With PBEsol, we obtain for Li substituting for Pd in BaPdAg2Ga4 (space group R-3m) (1 in 4) a substitution energy of 0.54 eV.